DFT (r2SCAN) run on TaV₄CN₄ (space group P3m1) finished: basal-plane ρe-ph at 300 K = 27.70 uOhm cm, c-axis electron-phonon resistivity at 300 K = 282.2 uOhm cm, electron-phonon coupling strength λ = 0.316, electronic mean free path at T = 300 K = 5.297 nm
DFT (r2SCAN) run on CaNiCu₄ (space group P-6m2) finished: basal-plane ρe-ph at 300 K = 7.473 uOhm cm, c-axis electron-phonon resistivity at 300 K = 6.928 uOhm cm, electron-phonon coupling strength λ = 0.154, electronic mean free path at T = 300 K = 19.92 nm